Within r2SCAN, an O atom (bonded to 2 In and 2 Zn; 2.55 Å from the defect) at interstitial H (charge -1; as H on metal; nearest metals In at 1.8 Å, Zn at 2.0 Å, Zn at 2.4 Å, Zn at 2.5 Å and In at 3.2 Å) in low-density a-InGaZnO₄ model with ρ = 5.24 g·cm⁻³ (remark: not checked against measurements; a learned potential made the glass; usually not the lowest form at this charge; without the cell's charged background, about 0.2 eV higher per unit of positive charge; with the core hole its sign may differ) is found to have an initial-state O 1s binding-energy shift (relative to its element's mean in the defect-free film) of -0.08 eV and an initial-state O 1s binding-energy shift (relative to the same atom without the defect) of -0.24 eV.